a-InZnO (In:Zn = 2:1), In atom (bonded to 5 O and 1 H; to 6 O without the defect; 2.15 Å from the defect) at an O vacancy holding one H (charge +1; as H on metal; the missing O was bonded to 3 In; nearest metals In at 2.0 Å, In at 2.3 Å, In at 2.4 Å, In at 3.1 Å and In at 3.2 Å) by HSE06 on r²SCAN geometries (remark: such values missed their lab check, which had only other elements; a learned potential made the glass; the structure isn't a minimum in HSE06) -> quadrupole coupling C_Q of ¹¹⁵In -169 MHz
a-InZnO (In:Zn = 5:1), In atom (bonded to 5 O; to 6 O without the defect; 2.29 Å from the defect) at an O vacancy (charge +2; the missing O was bonded to 3 In; nearest metals In at 2.3 Å, In at 2.4 Å, In at 2.4 Å, In at 3.2 Å and In at 3.5 Å) by r²SCAN (remark: such values missed their lab check, which had only other elements; a learned potential made the glass) -> quadrupole coupling C_Q of ¹¹⁵In 306 MHz, field-gradient asymmetry η 0.42